DFT results

[B3LYP-D4/C-PCM] fifth intermediate in the aqueous cleavage of the Si-N bond of Si(NH2)2F-NHSiH3 (a cluster model of silicon nitride) by water (helped by NH4⁺), 3 further explicit waters, etchant at 1 mol/L, associative path; at this point: adduct: length of the Si–N bond to the leaving group = 1.814 angstrom
[r²SCAN] zincblende aluminum arsenide (F-43m, no. 216), aluminum-site silicon, defect charge of +1: interatomic separation r(Si-As) for the 4 As atoms closest to Si = 2.40 angstrom, harmonic silicon–arsenic stretch constant for the 4 closest arsenic atoms = 6.2 eV/Å²
[rev-vdW-DF2] CH on Rh(211), supercell area of 1.07 nm²: mean formation energy per adsorbate at 0.9 per nm², against CH4(g) and H2(g) = 0.53 eV, mean formation energy per adsorbate at 3.7 per nm², against CH4(g) and H2(g) = 0.56 eV, mean formation energy per adsorbate at 5.6 per nm², against CH4(g) and H2(g) = 0.59 eV, mean formation energy per adsorbate at 7.5 per nm², against CH4(g) and H2(g) = 0.69 eV, mean formation energy per adsorbate at 9.4 per nm², against CH4(g) and H2(g) = 0.83 eV, mean formation energy per adsorbate at 11.2 per nm², against CH4(g) and H2(g) = 0.95 eV
[HSE] zincblende indium phosphide, interstitial phosphorus, charge +2, spin 1/2, about C3v symmetry, nucleus: P with 4 In at 2.56 to 2.57 Å, 3.19 Å from the atom with the most spin (remark: this charge is never the stable one; the isotropic part lacks core polarization): A_iso(³¹P) = 74.8 MHz, b(³¹P) (A∥ = a + 2b) = 3.40 MHz
[RPBE//rev-vdW-DF2] CoH(PF3)2 adsorbed on CoSi(100) exposing both Co and Si atoms (remark: the same calculation in rev-vdW-DF2 missed its lab check): formation energy relative to Co(s), HF(g), PH3(g) and H2(g) = -3.67 eV
[HSE06-D3(BJ)//r2SCAN+rVV10 with a CCSD(T) cluster correction] (100)-oriented Si0.5Ge0.5 with a 2×1 surface whose dimer atoms each carry one H, etch step (*Si)2SiF2 + HF(g) + H2O(g) → (*Si)SiF3 + *SiH + H2O(g) (HF breaking the Si-Si back bond, with H2O as the proton's relay; once the site has reacted with 1 HF), central Si, starting bonds to F/F/Si/Si = 1.60/1.61/2.34/2.35 Å, dissociation of the 2.35 Å bond, 1.22 nm² per cell (remark: r2SCAN+rVV10 missed its lab check on barriers; one random arrangement of the alloy): E(TS) − E(adsorbed reactants) = 1.54 eV, transition-state energy minus the sum of the isolated reactant energies = 0.85 eV, ΔE‡_rev (adsorbed products → TS) = 2.23 eV
[r2SCAN+rVV10] a 4-layer stack of WS2 in AbA BcB CbC AcA stacking, sites lettered from the bottom, anions in capitals: separation of the closest atomic planes of layers 1 and 2 (numbered bottom to top) = 3.129 angstrom, separation of the closest atomic planes of layers 2 and 3 (numbered bottom to top) = 3.129 angstrom, separation of the closest atomic planes of layers 3 and 4 (numbered bottom to top) = 3.129 angstrom
[r2SCAN + Boltzmann transport with a constant mean free path] B11 CuTi, relaxed using the r2SCAN functional (remark: not checked against measurements): transverse Lorentz-force magnetoresistance Δρ/ρ (mean over three axes, B × MFP = 100 T nm) = 0.52 %, transverse Lorentz-force magnetoresistance Δρ/ρ (mean over three axes, B × MFP = 1000 T nm) = 21 %, orbital LMR at B × MFP = 100 T nm (mean of three axes) = 0.24 %, orbital LMR at B × MFP = 1000 T nm (mean of three axes) = 7.6 %
[HSE06-D3(BJ)//r2SCAN+rVV10] Si(100)-(2×1), with one NH2 and one H on each dimer, and every NH2 on the same side of the row, reaction N-H* + InMe3 → N-InMe2* + CH4 (first ligand exchange), 1.18 nm² cell (remark: not checked against measurements): E_ads of the unreacted molecule (negative = bound) = -1.02 eV, net reaction energy including product desorption, from separated reactants to separated products = -1.46 eV, energy of reaction from isolated reactants to adsorbed products, before any product desorbs = -1.66 eV, desorption energy E_des (gaseous product) = 0.20 eV
[PW6B95-D3(BJ)//ωB97X-D3(BJ)] the gas-phase protolysis SiHCl3 + HN(CH3)2 → SiHCl2N(CH3)2 + HCl (remark: the same calculation in ωB97M-V missed its lab check on activation energies): activation enthalpy at 298 K relative to the separated reactants on the singlet surface = 19.9 kJ/mol
[r2SCAN+rVV10] bare TiN(100), Si atom (bonded to N and 3 C) of intact adsorbed trimethyl(pyrrolidino)silane, coverage 0.86 per nm²: bonded Si–N distance = 1.78 angstrom, min. Si-C bond distance = 1.87 angstrom, maximum Si–C bond length = 1.88 angstrom, height z (z = 0 at the top heavy atom of the adsorbate-free surface) = 3.3 angstrom
[r2SCAN ΔSCF on r2SCAN+rVV10 geometries] α-cristobalite SiO2 (101) with silanol number αOH = 4.9 nm⁻² (single silanols), O atom (in C4H10AlO4; bonded to C and O; accepting an H bond from O) of the adsorbed product of the step O-AlMe(OiPr)* + O3 → O-Al(OiPr)(OOOMe)* (earlier: AlMe2(OiPr) monomer binds at O-H and loses Me as CH4), adsorption density 0.61 nm⁻² (remark: not checked against measurements; the product may have lower forms; less sure, as electrons probably drifted into a level that the hole pulls down): ΔEB(O 1s) relative to O-bound O in O3 gas = -2.11 eV, final-state part of ΔBE(O 1s) vs. O bonded to O in O3(g) = -1.87 eV
[PBE0-D3(BJ) on r2SCAN+rVV10 geometries] amorphous SiOC (9 at.% C, no H, modeled as Si42C10O64), one N2 molecule, in the ring of 7 Si and 7 O forming one cell's limiting constriction, whose centre lies 2.31 Å from the nearest atom of the undistorted network, shortest contact 2.52 Å for N···O (remark: not checked against measurements; the glass is a bond-switching model; for the intact gas, which may also react with the glass): activation energy for permeation, from the gas phase to the top of the easiest path through the glass = 0.85 eV, diffusion barrier (highest point on the lowest-barrier path through the glass, relative to the lowest-energy site) = 1.16 eV
[B3LYP-D4/C-PCM] third transition state in the aqueous cleavage of the Si-O bond of SiF3-OPO(OH)2 (a cluster model of phosphosilicate glass) by HF2⁻, 3 further explicit waters, etchant at 1 mol/L, associative path; at this point: Si-F forms and 3 H transfers: length of the Si–O bond to the leaving group = 1.747 angstrom, imaginary frequency magnitude = 111 cm-1, r(Si–F, forming) = 2.658 angstrom, angle between the incoming and leaving groups at the reaction center = 81 deg
[r²SCAN] amorphous indium gallium zinc oxide with an atomic ratio of In:Ga:Zn = 4:1:1, O atom (neighbours Zn at 1.93 Å (which has 4 O), Zn at 1.94 Å (4 O), In at 2.01 Å (5 O), Zn at 2.16 Å (5 O)), sample 1, generated by quenching, no defect introduced (remark: not checked against measurements; a learned potential made the glass): initial-state contribution to the O 1s binding energy shift from the average over O atoms in the defect-free film = -0.08 eV
[r2SCAN with semicore states] amorphous In-Ga-Zn oxide (In:Ga:Zn = 1:1:4), O atom (bonded to 1 Ga and 3 Zn at 1.82 to 2.13 Å), defect-free, quenched sample 3 (remark: such values missed their lab check; a learned potential made the glass; the sign means little, as η is near 1): ¹⁷O quadrupole coupling constant (C_Q) = 2.72 MHz
[r2SCAN with HSE06 band edges + a polaron self-interaction correction] orthorhombic hafnium oxide (HfO2) (Pca21, no. 29), hafnium-site strontium, growth conditions chosen to minimise the dopant's formation energy, chemical potentials of -5.78 eV (Sr) and -9.15 eV (Hf) referenced to the elements (remark: not checked against measurements): E_f(q = -1, EF = E_VBM) = 5.35 eV
[HSE] interstitial O in amorphous InGaZnO4 (cooled at 3 K/ps), at a site where it rests at charge 0 as a peroxide ion, with O bonded to Ga at 2.04 Å, Zn at 2.13 Å, In at 2.27 Å, and O bonded to In at 2.16 Å, In at 2.20 Å (remark: a learned potential made the glass; not checked against measurements, and a related check on crystals missed; one site in one model; includes a lasting rearrangement of the glass): (0/-2) level relative to the valence band maximum = 1.74 eV
[HSE06-D3(BJ)//r2SCAN+rVV10] AlF3 in amorphous form, reaction Al* + 3 F* + SiCl4(g) → Al vacancy + AlF2Cl(g) + SiFCl3(g) at a top Al atom (originally bonded to 5 F), 1.39 nm² supercell (remark: r2SCAN+rVV10 missed its lab check on which materials etch; one site of one small amorphous model): net reaction energy per atom removed = 3.65 eV
[r2SCAN+rVV10] a-TiO2 with an OH site density of 4.1 sites/nm², reaction C4H12NOSi* + H* → C4H13NOSi at a full inhibitor layer of bis(dimethylamino)dimethylsilane (bound by SiMe2(NMe2)2 + H* → SiC4H12N* + C2H7N; 2.0 per nm²), surface cell area 1.46 nm² (remark: one patch of a glass that a learned potential made): transition-state Bader charge of the reacting Ti atom = 2.31 e, transition-state Bader charge of the reacting H atom = 0.66 e, transition-state Bader charge of the reacting N atom = -1.45 e
[r2SCAN+rVV10] free-standing Hf0.5Zr0.5O2 slab (parent phase: polar orthorhombic Pca21, orientation: (001), cation layers: 6), polarized along c, alternating planes of hafnium and zirconium, ion pairs added at 1 per 26 Å², Cl⁻ on the positive face and H⁺ on the negative face (remark: not checked against measurements; sensitive to the arrangement of H; the k-mesh can miss a band edge): IP of the P+ surface = 6.77 eV, ionization potential (IP) of the negative polar face = 6.35 eV, electron affinity (positive polarization face) = 3.32 eV, P− surface electron affinity = 2.90 eV, calculated energy band gap (counting any surface states) = 3.5 eV
[HSE06 on HSE06+D3(BJ) geometries] Al2O3 (amorphous) on WSe2 (monolayer), Al atom (bonded to 5 O at 1.72 to 2.12 Å; 5.0 Å into the amorphous Al2O3 from the interface) in a stack (remark: one small model of the interface): IAO partial charge on Al in the ground state = 1.34 e
[RPBE on r2SCAN geometries] Na on Ta's site in amorphous Ta50Si20N30, mean over sites (remark: not checked against measurements; a learned potential made the glass; some hops differ from the host atom's; sites were chosen for an easy hop of the host's atom): energy gained on bringing a Ta vacancy from far away to a neighbouring site = 0.53 eV
[r2SCAN+rVV10] bare Cu(111), reaction Ru(EtCp)2 → C14H17Ru* + H* (by C-H scission; Ru(EtCp)2 = bis(ethylcyclopentadienyl)ruthenium) at a full inhibitor layer of methanesulfonic acid (bound by MeSO3H → CH3SO3* + ½ H2; 5.4 per nm²), less one molecule per cell,, 1.48 nm² cell (remark: the inhibitors move aside, over an unknown barrier; the reference layer relaxed to a lower form): interatomic distance between the reacting carbon and hydrogen atoms at the transition state = 1.82 angstrom, interatomic distance between the reacting hydrogen and copper atoms at the transition state = 1.72 angstrom, interatomic distance between the reacting carbon and copper atoms at the transition state = 2.61 angstrom
[rev-vdW-DF2] AlH(CH3) adsorbed on Al-terminated θ-CuAl2(001) precovered with 15.7 Al per nm², 1.46 nm² cell: net charge of the adsorbed species by Bader analysis = -0.16 e, adsorption-induced work function change = 0.00 eV, highest harmonic wavenumber of the adsorbate = 3013 cm-1
[PBEsol + Boltzmann transport with a constant mean free path] ScOs2 (P63/mmc), r2SCAN structure (remark: the same calculation in r2SCAN missed its lab check; so anisotropic that a polycrystal's value can lie far from the mean): single-band carrier concentration at 295 K from the absolute value of the mean RH = 4.87 ×10²² cm⁻³, μ_Hall/ℓ (T = 295 K, MFP ℓ in nm) = 1.22 cm² V⁻¹ s⁻¹
[GGA-PBEsol] hexagonal lanthanum oxide, diffusion of interstitial carbon, path: the lowest for long-range travel within one plane, charge -2 (remark: a rival form or path lies close; not checked against measurements): pressure derivative of the migration barrier, dE_m/dP = 4.4 Å³, rate of change of the diffusion barrier with equibiaxial tensile strain in the (001) plane = 135 meV/%, lower limit over orientations of the slope of hopping barrier versus tensile strain, uniaxial loading along [100] = -46 meV/%, max. dE_m/dε over orientations (uniaxial stress ∥ [100], tensile ε > 0) = 63 meV/%
[DFT-LDA] Ca/Si co-substituted wurtzite AlN with cation-site fractions of 8.33% Ca and 8.33% Si, 0% biaxially strained (0001) film, disorder represented by a single Al40Ca4Si4N48 SQS, concerted polarization flip through the flat-layered hexagonal structure (remark: not checked against measurements): polarization reversal barrier = 426.0 meV per formula unit, E_reversed − E_initial (dopants fixed in place) = 1.9 meV per formula unit, spontaneous polarization Ps (half the switched charge along c) = 133.8 μC cm⁻²
[HSE06 on r2SCAN+rVV10 geometries] polar orthorhombic (Pca21) HfO2 with La on 3.12% of the cation sites and F on 1.56% of the anion sites, stress-free, one quasi-random Hf31LaO63F cell, uniform polarization reversal through the tetragonal structure (remark: not checked against measurements; the tetragonal structure is distorted): polarization reversal barrier = 78.7 meV per formula unit
[HSE] missing nitrogen atom near the interface of Al0.25Ga0.75N coherently grown on GaN(0001), GaN (0001) Ga-face against Al0.25Ga0.75N, interface 1, 3.5 Å into Al0.25Ga0.75N, site bonded to 1 Al + 3 Ga (remark: one site in one model; one charge is only metastable; this method missed its lab check): vertical transition level relative to the valence band maximum of GaN, q = +1 → 0 = 3.79 eV, ionic relaxation energy in charge state 0 after a vertical transition from charge state +1 = 0.55 eV, vertical transition level relative to the valence band maximum of GaN, q = 0 → +1 = 2.43 eV, ionic relaxation energy in charge state +1 after a vertical transition from charge state 0 = 0.81 eV, configuration coordinate displacement ΔQ for the +1/0 transition = 2.8 amu^½ Å
[r2SCAN+rVV10 + harmonic transition-state theory on rescaled rev-vdW-DF2 geometries and vibrations] near-surface B diffusion into the Al-terminated Al3Ta(110) slab, boron at 1.4 atoms per nm², moving from its lowest energy minimum at depths up to 2.15 Å to its lowest at depths of 2.15 to 5 Å (remark: not checked against measurements): log₁₀ k (T = 200 °C, k in s⁻¹) = -17.2, log₁₀ k (T = 300 °C, k in s⁻¹) = -11.9, log₁₀ k (T = 400 °C, k in s⁻¹) = -8.2
[HISS + transition-state theory with r2SCAN prefactors] V_O in amorphous In-Ga-Zn-O (In:Ga:Zn = 5:1:6 at. ratio), 162-atom supercell, sample 3 (remark: a learned potential made the glass; not checked against measurements; the highest saddle's energy is only estimated; corrected for the glass's own relaxation): activation energy for defect diffusion (charge +2, 100–400 °C) = 1.47 eV, log D0 (base 10, D0 in cm²/s) from the Arrhenius relation D = D0 exp(-Ea/kT), q = +2, 100 to 400 °C = -2.3